Crystal; Symmetry; Method; Result
PdCuKF6; #47; DFT (r2SCAN); "mass density 4.17 g/cm³; signed distance to the hull of all other phases (positive above) 48 meV/atom; E_coh 3.53 eV/atom; D(E_F) 0.12 per eV per atom"
OsFeSr2O6; #225; DFT (r2SCAN); formation energy from the elements -2.23 eV/atom